With r2SCANh+SOC, we obtain for Ag2HgSiTeSe3 (Pmn21) a mixing enthalpy with respect to Pmn21 Ag2HgSiTe4 and Pmn21 Ag2HgSiSe4 of 15.43 meV/atom.